{"formula": "amorphous oxide of In and Ga in the atomic ratio 2:1", "case": "In atom (bonded to 5 O at 2.02 to 2.28 Å), sample 6, generated by quenching, no defect introduced", "xc": "LAK on r2SCAN geometries", "remark": "such values missed their lab check, which had only other elements; a learned potential made the glass", "quadrupole coupling C_Q of ¹¹⁵In [MHz]": -106}
{"formula": "RuAl (CsCl structure) Σ3 (111)[1-10] STGB containing Mg substituted for Al", "case": "GB solute coverage = 1.62 atoms nm⁻²", "xc": "DFT (r2SCAN)", "shortest Mg-Ru distance [Å]": 2.70, "shortest Mg-Al distance [Å]": 3.10, "Bader charge of the Mg solute [e]": 1.59, "expansion normal to the boundary, relative to the clean one [Å]": 0.02}
{"formula": "a-Al2O3 with 7.2 F atoms/nm²", "case": "etch step *AlF2 + *O + HF(g) + H2O(g) → *AlF2-F + *O-H + H2O(g), where F is shared with Al (HF splitting its H-F bond over AlF2 and O, with H2O as the proton's relay), starting site geometry: one Al bound to F (1.65 Å), F (1.72 Å), O (1.79 Å) and O (1.82 Å), cell area: 1.11 nm²", "xc": "HSE06-D3(BJ)//r2SCAN+rVV10", "remark": "not checked against measurements; one patch of a glass that a learned potential made; one site of one small amorphous model; other bonds change too; the surface is metastable, as it has a lower form", "reaction energy (from the separated reactants to the separated products) [eV]": -0.59, "reaction energy (from the separated reactants to the separated products, at the best site found) [eV]": -1.94, "reaction energy (from the separated reactants to the adsorbed products, before desorption) [eV]": -1.52}
{"formula": "decomposition of surface-bound IrH(PF3)4 to surface-bound Ir(PF3)4 and H on Ir(111) with 3.7 coadsorbed N atoms per nm²", "case": "slab area 1.61 × 10⁻¹⁴ cm² per cell", "xc": "harmonic transition-state theory on optB88-vdW//rev-vdW-DF2", "remark": "the same calculation in rev-vdW-DF2 missed its lab check on clean surfaces' barriers; an adsorbed state may be short-lived; the barrier may be too low, as DFT didn't follow the whole path", "log10 of the forward rate constant in s⁻¹ (200 °C)": 7.1, "log10 of the forward rate constant in s⁻¹ (300 °C)": 8.0, "log10 of the forward rate constant in s⁻¹ (400 °C)": 8.6, "log10 of the backward rate constant in s⁻¹ (300 °C, per site at unit coverages)": 5.0}